DFT results

At the optB86b-vdW level, NaInBr$_{2}$ [Cmcm, no. 63] shows a crystal density of 4.18 g/cc.
According to GGA-PBE, Sr2NbN3 [Cmc21] has a crystal density of 4.51 g/cc, a decomposition energy ΔE$_{d}$ (compound minus competing phases) of -186 meV/atom and an atomisation energy per atom of 5.42 eV per atom.
At the r²SCAN level, YIrBi [F-43m] shows a crystal density of 11.02 g/cc, a decomposition energy ΔE$_{d}$ (compound minus competing phases) of 99 meV/atom, an atomisation energy per atom of 5.23 eV per atom and a Fermi-level density of states of 0.85 per eV per atom.
At the r²SCAN level, Cr$_{2}$SeS$_{2}$ [P-1, no. 2] shows a crystal density of 4.51 g/cc, a decomposition energy ΔE$_{d}$ (compound minus competing phases) of 8 meV/atom and an atomisation energy per atom of 4.05 eV per atom.
According to r2SCAN+D4, GeF$_{2}$·H$_{2}$O [P2$_{1}$, no. 4] has a crystal density of 3.17 g/cc and a decomposition energy ΔE$_{d}$ (compound minus competing phases) of 18 meV/atom.
At the r²SCAN level, CuInZrO$_{4}$ [R3m, no. 160] shows a crystal density of 5.39 g/cc, a decomposition energy ΔE$_{d}$ (compound minus competing phases) of 327 meV/atom, an atomisation energy per atom of 5.38 eV per atom and a Fermi-level density of states of 0.15 per eV per atom.
At the GGA-PBEsol level, SrAuSn3 [P4/nmm] shows a crystal density of 7.74 g/cc and a Fermi-level density of states of 0.31 per eV per atom.
At the r2SCAN+rVV10 level, K3PdF5 [P4/mbm] shows a crystal density of 3.53 g/cc, a decomposition energy ΔE$_{d}$ (compound minus competing phases) of 17 meV/atom and an atomisation energy per atom of 3.81 eV per atom.
According to r2SCAN+rVV10, ZrV$_{2}$O$_{6}$F$_{2}$ [C2/m, no. 12] has a crystal density of 3.48 g/cc and an atomisation energy per atom of 6.16 eV per atom.
According to r2SCAN+rVV10, Sc7IrCl12 [R-3] has a crystal density of 3.34 g/cc, a decomposition energy ΔE$_{d}$ (compound minus competing phases) of 11 meV/atom and an atomisation energy per atom of 4.81 eV per atom.
At the r²SCAN level, Na$_{2}$BaPt [Cmcm, no. 63] shows a crystal density of 4.56 g/cc, a decomposition energy ΔE$_{d}$ (compound minus competing phases) of 54 meV/atom, an atomisation energy per atom of 2.86 eV per atom and a Fermi-level density of states of 0.28 per eV per atom.
At the r²SCAN level, SrMgAsH [P3m1, no. 156] shows a crystal density of 3.83 g/cc, a decomposition energy ΔE$_{d}$ (compound minus competing phases) of 25 meV/atom and an atomisation energy per atom of 3.13 eV per atom.
Measurements on PbBr2 (Pnma) find a density of 6.67 g/cm³ (given as specific gravity). At the rev-vdW-DF2 level, PbBr2 [P-3m1] shows a crystal density of 5.74 g/cc.
At the r²SCAN level, MgSn$_{3}$Te$_{4}$ [Pm-3m, no. 221] shows a crystal density of 5.98 g/cc, an atomisation energy per atom of 2.99 eV per atom and a Fermi-level density of states of 0.01 per eV per atom.
Experimentally, Rb2S (Fm-3m) has a density of 2.91 g/cm³ (293 K) and a cohesive energy of 2.75 eV per atom (heats of formation). At the r2SCAN+rVV10 level, anticotunnite rubidium sulfide shows a crystal density of 3.30 g/cc, a decomposition energy ΔE$_{d}$ (compound minus competing phases) of -424 meV/atom and an atomisation energy per atom of 2.81 eV per atom.
According to r²SCAN, Rb2SiO3 [Cmcm] has a crystal density of 3.72 g/cc, a decomposition energy ΔE$_{d}$ (compound minus competing phases) of 28 meV/atom and an atomisation energy per atom of 4.92 eV per atom.
At the r2SCAN+rVV10 level, Ti5C3O2 [R-3m] shows a crystal density of 5.11 g/cc, a decomposition energy ΔE$_{d}$ (compound minus competing phases) of 10 meV/atom, an atomisation energy per atom of 7.16 eV per atom and a Fermi-level density of states of 0.34 per eV per atom.
According to r2SCAN+rVV10, TlInCl$_{2}$ [Pmmn, no. 59] has a crystal density of 5.57 g/cc and an atomisation energy per atom of 3.00 eV per atom.
In the lab, Ag2SO4 (Fddd) shows a density of 5.45 g/cm³ (orthorhombic, 302.4 K). According to r²SCAN, orthorhombic Ag2SO4 [Fddd] has a crystal density of 5.40 g/cc and an atomisation energy per atom of 3.85 eV per atom.
According to r2SCAN+rVV10, Ba$_{3}$AsI$_{3}$ [Pm-3m, no. 221] has a crystal density of 4.49 g/cc, a decomposition energy ΔE$_{d}$ (compound minus competing phases) of 74 meV/atom and an atomisation energy per atom of 3.84 eV per atom.
At the GGA-PBEsol level, MnP-type PdGe [Pnma] shows a crystal density of 9.39 g/cc and a Fermi-level density of states of 0.26 per eV per atom.
At the r²SCAN level, Ba3Sr [Pm-3m] shows a crystal density of 3.19 g/cc.
According to r²SCAN, Ti$_{6}$AuBi [Pm-3, no. 200] has a crystal density of 8.27 g/cc, a decomposition energy ΔE$_{d}$ (compound minus competing phases) of 15 meV/atom, an atomisation energy per atom of 4.50 eV per atom and a Fermi-level density of states of 0.76 per eV per atom.
At the GGA-PBE level, B2 MgHg shows a crystal density of 8.70 g/cc, a decomposition energy ΔE$_{d}$ (compound minus competing phases) of -48 meV/atom, an atomisation energy per atom of 1.07 eV per atom and a Fermi-level density of states of 0.35 per eV per atom.